Within vdW-DF-cx, HfWN2 [P-6m2] is found to have a bulk modulus B0 of 313 GPa.

hexagonal Au3 Co3 Sn2 [#187] was studied in PET-OMat-S (machine-learned potential), where its bulk modulus B0 equals 110 GPa.

perovskite-type Sc₃BIn was studied in PBEsol, where its bulk modulus B0 equals 82 GPa.

In2GaAl3Sb6 [P3m1] was studied in PBE, where its bulk modulus B0 equals 43 GPa.

Within PBEsol, trigonal Mg3 Se1 Te2 [#156] is found to have a bulk modulus B0 of 39 GPa.

trigonal Ag3 Cu1 Sn4 [#164] was studied in PBE, where its bulk modulus B0 equals 64 GPa.

Within GFN1-xTB (tight binding), CSi2 [P-3m1] is found to have a bulk modulus B0 of 129 GPa.

monoclinic As1 Li1 Se2 [#12] (started as P-1) was studied in PET-MAD-S 1.6 (machine-learned potential), where its bulk modulus B0 equals 22 GPa.